First-principles data

Crystal & Symmetry & Theory & Modulus of rigidity [GPa] & Modulus of elasticity [GPa] & measured \\
\hline
trigonal SnGa3LiP4 & P3m1 & r²SCAN+rVV10 & 32 & 82 & - \\
2H-MoS2 & P63/mmc & r²SCAN+rVV10 & 33 & 83 & Young's modulus = 330 GPa (suspended thin sheets, average) \\